## manganese aluminum silicide (MnAlSi) (space group P4/nmm)
MACE-MPA-0 (machine-learned potential) results
shear modulus (Hill average): 53.90 GPa
Young's modulus (Hill average): 140.4 GPa
elastic constant C11: 179.5 GPa
elastic constant C12: 54.59 GPa
elastic constant C13: 95.26 GPa
elastic constant C33: 256.0 GPa

## intermetallic Au4Cu3In (space group C2/m), neutral Au-on-In antisite defect, 32-atom cell, μi = μi(pure element)
TM results
remark: doubtful: it includes the strain energy of another functional's geometry
defect formation energy: 0.61 eV

## Ti5In (space group P-62m), (10-10) surface, 17.5 Å film
HSE06 results
remark: doubtful: it includes the strain energy of another functional's geometry
surface energy: 2.29 J/m2

## gadolinium copper oxide (GdCu2O4) (space group I4_1/a), N substitutional on O, site fraction 1/16
PBEsol+DMFT results
largest lasting moment of a d shell in the paramagnet: 0.371 μB
largest instantaneous moment of a d shell: 0.865 μB